First-principles data

Crystal	Space group	System	Functional	Remark	Result
orthorhombic Ag1 Ca6 Ga5	No. 65	-	MACE-MPA-0 (machine-learned potential)	-	atomic volume 24.9 Å³ per atom
delta-AuSn	-	copper dopant on a gold site, 1-in-16 replacement	hybrid DFT (HSE06)	-	density of electronic states g(E) within roughly 0.4 eV on either side of the Fermi level 0.288 states/eV per atom
tetragonal F1 Mn1 O3 Sr2 (100)	No. 129	3.8 Å thick	DFT (r2SCAN)	not the ground state	net magnetic moment μ 0.57 μB/atom
Co1 Ir2 Zn1	-	thin (100)-oriented layer, around 9 Å in thickness	DFT (r2SCAN)	doubtful	WF 4.97 eV
monoclinic Fe1 Ni6 Pt2	No. 12	-	SevenNet-0 (machine-learned potential)	without LO-TO splitting	highest optical phonon frequency at Γ 252 cm^-1
rhombohedral Cu1 F6 Ni1 (11-20)	No. 148	9.7 Å thick	vdW-DF-cx	-	density of electronic states g(E) within roughly 0.2 eV on either side of the Fermi level 0.614 states/eV per atom; spin polarisation in the vicinity of the Fermi level -19.31 %; maximum spin magnetic moment on a single atom 1.784 Bohr magnetons
rhenium ditelluride	-	thin (001)-oriented layer, around 13 Å in thickness	r²SCAN+rVV10	-	density of electronic states g(E) within roughly 0.2 eV on either side of the Fermi level 0.511 states/eV per atom
Pt5Cu	P4/mmm	(110) surface, 3.9 Å film	EAM (force field)	-	specific surface energy 2.39 J/m2